First-principles data

Q: What does r²SCAN give for a vacancy on an O site with F incorporated, near the interface of SiO2 on Si(001) (structure model 3) (z = 1.8 Å into amorphous SiO2, with z = 0 at interface 1) (remark: one site in one model; shallow levels aren't counted; its depth differs with its charge)?
A: The equilibrium charge state at EF = E_VBM of Si is 1 e and the q at EF = E_CBM of Si is 0.00 e.